First-principles data

Calculations on cubic TiNbCu4 in F-43m with MACE-MPA-0 (machine-learned potential) yield a lowest optical phonon at the zone centre (negative if imaginary) of 83.61 cm⁻¹.

Calculations on monoclinic BaS2 in C2/c (+2.25% shear, axes [100] and [010]) with r²SCAN (remark: doubtful) yield an electron effective mass of 0.45 m_e.

With r2SCANh, we obtain for monoclinic SnZrGe2Si2N8 in Pm (-1.5% (010) biaxial strain) a computed smallest direct gap of 3.094 eV.

Calculations on an ultrathin sheet of LiCuBr2 (uniaxial ΔL/L0 = +1% along the in-plane direction orthogonal to a shortest lattice vector) with GGA-PBE (remark: doubtful: the reference from which the result counts may be unsound) yield an electron affinity of 3.16 eV.

Calculations on Sn3Ge7C2 in Cm with PET-OMAD-S (machine-learned potential) (remark: without LO-TO splitting) yield a highest zone-center phonon of 608 cm-1.

Calculations on trigonal W2MoO9 in P-3m1 (+3% strain along the [0001] axis, no transverse cell relaxation) with HSE06@PBE yield a computed smallest direct gap of 2.092 eV.

Calculations on hexagonal CoZn in P-6m2 (+1.5% (0001) biaxial strain) with GGA-PBEsol (remark: without LO-TO splitting) yield a highest zone-center phonon of 287 cm-1.

With MACE-MPA-0 (machine-learned potential), we obtain for monoclinic Y2AlBN4 in Cm (at 2.5 GPa) a volume of 13.1 Å³/atom.